rev-vdW-DF2 gives HfZrBr₈ (hafnium zirconium bromide) in P2, monoclinic a ZrBr₄–HfBr₄ mixing energy (P2/c endmembers as reference) of -0.088 meV/atom.